Computed values

Sr₂PtZn₃Ga₄ in P-4m2 | r²SCAN | 5d orbital population per Pt atom (occupied states) 9.1 | occupied Pt 5d band centre relative to EF -3.32 eV | 3d orbital population per Zn atom (occupied states) 9.9 | occupied Zn 3d band centre relative to EF -7.55 eV | 4s orbital population per Ga atom (occupied states) 1.5 | occupied Ga 4s band centre relative to EF -6.31 eV
Ba2RhPt3In4 in P-4m2 | r²SCAN | 5s orbital population per In atom (occupied states) 1.3 | occupied In 5s band centre relative to EF -5.69 eV | 5p orbital population per In atom (occupied states) 2.1 | occupied In 5p band centre relative to EF -2.94 eV
BaPtIn₅ in P4/mmm | r²SCAN | 5p orbital population per In atom (occupied states) 2.0 | occupied In 5p band centre relative to EF -2.87 eV
CaSn₂Ge in P4/mmm | r²SCAN | 5s orbital population per Sn atom (occupied states) 1.6 | occupied Sn 5s band centre relative to EF -6.95 eV | 5p orbital population per Sn atom (occupied states) 2.7 | occupied Sn 5p band centre relative to EF -3.03 eV | 4s orbital population per Ge atom (occupied states) 1.7 | occupied Ge 4s band centre relative to EF -7.88 eV
AgZnSb in Aem2 | r²SCAN | 5p orbital population per Sb atom (occupied states) 4.3 | occupied Sb 5p band centre relative to EF -3.22 eV
C12H16Cl4N2O6Pt in P-1 | r2SCAN+rVV10 | 2p orbital population per C atom (occupied states) 2.4 | centroid of the occupied C 2p PDOS (E_VBM = 0) -5.86 eV | 2p orbital population per O atom (occupied states) 4.7 | centroid of the occupied O 2p PDOS (E_VBM = 0) -4.83 eV | 3p orbital population per Cl atom (occupied states) 5.5 | centroid of the occupied Cl 3p PDOS (E_VBM = 0) -2.51 eV
TlPbSnBr₆ in P-31c | r2SCAN+rVV10 | 5s orbital population per Sn atom (occupied states) 1.6 | centroid of the occupied Sn 5s PDOS (E_VBM = 0) -6.33 eV | 5p orbital population per Sn atom (occupied states) 1.7 | 4p orbital population per Br atom (occupied states) 5.3 | centroid of the occupied Br 4p PDOS (E_VBM = 0) -2.77 eV
Zn₂(SeO₄)(TeO₃) in P2₁ | r²SCAN | 3d orbital population per Zn atom (occupied states) 9.9 | centroid of the occupied Zn 3d PDOS (E_VBM = 0) -3.87 eV | 5s orbital population per Te atom (occupied states) 1.4 | centroid of the occupied Te 5s PDOS (E_VBM = 0) -7.65 eV | 5p orbital population per Te atom (occupied states) 1.9 | centroid of the occupied Te 5p PDOS (E_VBM = 0) -3.74 eV
Sb₂PoSe₂ in R3m | r2SCAN+rVV10 | 5s orbital population per Sb atom (occupied states) 1.9 | centroid of the occupied Sb 5s PDOS (E_VBM = 0) -8.64 eV | 5p orbital population per Sb atom (occupied states) 2.6 | 6p orbital population per Po atom (occupied states) 4.0 | centroid of the occupied Po 6p PDOS (E_VBM = 0) -2.65 eV | 4p orbital population per Se atom (occupied states) 4.5
Ba8PdIn2 in C2/m | r²SCAN | 5p orbital population per Ba atom (occupied states) 6.0 | occupied Ba 5p band centre relative to EF -14.46 eV | 4d orbital population per Pd atom (occupied states) 9.7 | occupied Pd 4d band centre relative to EF -2.50 eV | 5s orbital population per In atom (occupied states) 1.7 | occupied In 5s band centre relative to EF -4.85 eV
LiBiUS₄ in Imma | r2SCAN+rVV10 | 6s orbital population per Bi atom (occupied states) 2.0 | centroid of the occupied Bi 6s PDOS (E_VBM = 0) -10.46 eV | 6p orbital population per Bi atom (occupied states) 2.1 | 6d orbital population per U atom (occupied states) 2.3 | 5f orbital population per U atom (occupied states) 2.9 | centroid of the occupied U 5f PDOS (E_VBM = 0) -0.95 eV
RbAgAuBr₆ in P1 | r2SCAN+rVV10 | 4p orbital population per Rb atom (occupied states) 6.0 | centroid of the occupied Rb 4p PDOS (E_VBM = 0) -9.74 eV | 4d orbital population per Ag atom (occupied states) 9.6 | centroid of the occupied Ag 4d PDOS (E_VBM = 0) -3.49 eV | 5d orbital population per Au atom (occupied states) 9.2 | centroid of the occupied Au 5d PDOS (E_VBM = 0) -4.23 eV
MnPt₁₂Ga₃ in P4/mmm | r²SCAN | 3d orbital population per Mn atom (occupied states) 5.5 | occupied Mn 3d band centre relative to EF -2.86 eV | 5d orbital population per Pt atom (occupied states) 8.9 | occupied Pt 5d band centre relative to EF -3.48 eV | 4s orbital population per Ga atom (occupied states) 1.3 | occupied Ga 4s band centre relative to EF -6.88 eV
C₉H₉ClN₂O₂ in P-1 | r2SCAN+rVV10 | 2p orbital population per C atom (occupied states) 2.6 | centroid of the occupied C 2p PDOS (E_VBM = 0) -5.61 eV | 1s orbital population per H atom (occupied states) 0.7 | centroid of the occupied H 1s PDOS (E_VBM = 0) -5.59 eV | 2p orbital population per O atom (occupied states) 4.6 | centroid of the occupied O 2p PDOS (E_VBM = 0) -3.53 eV
La₂Ni₂Sn₃ in Cmcm | r²SCAN | 5s orbital population per Sn atom (occupied states) 1.4 | occupied Sn 5s band centre relative to EF -7.45 eV | 5p orbital population per Sn atom (occupied states) 2.8 | occupied Sn 5p band centre relative to EF -2.43 eV
RbMnGaF₆ in P312 | r2SCAN+U | 4p orbital population per Rb atom (occupied states) 6.0 | centroid of the occupied Rb 4p PDOS (E_VBM = 0) -8.81 eV | 3d orbital population per Mn atom (occupied states) 5.1 | centroid of the occupied Mn 3d PDOS (E_VBM = 0) -1.56 eV | 4s orbital population per Ga atom (occupied states) 0.4 | centroid of the occupied Ga 4s PDOS (E_VBM = 0) -7.10 eV